DFT results

crystal & method & remark & reaction energy E_rxn, non-interacting separate adsorbates [eV] \\
\hline
the reaction CNH2* → NH2* + C* on Mo/N-terminated β-Mo2N(001) & rev-vdW-DF2 & not checked against measurements & -0.89 \\